Formula	Space group	Functional	Mean electron effective mass [electron masses]
Pb2SiS4	Ama2	TASK	1.02
Zn5Mg3S7Se	P3m1	DFT (PBEsol)	0.19